Calculated properties

Crystal; Symmetry; Method; Result
In3Au2AgYCa2; Amm2; r2SCAN meta-GGA; "per-atom electron population of the occupied In(5s) states 1.4; occupied In 5s band center relative to the Fermi level -5.57 eV; per-atom electron population of the occupied In(5p) states 2.6; occupied In 5p band center relative to the Fermi level -2.35 eV"
Sc2Rb3Br9; P63/mmc; r2SCAN+rVV10; "per-atom electron population of the occupied Rb(4p) states 6.0; Rb 4p-band center vs. VBM (occupied states) -9.46 eV; per-atom electron population of the occupied Sc(3d) states 1.6; per-atom electron population of the occupied Br(4p) states 5.5; Br 4p-band center vs. VBM (occupied states) -1.47 eV"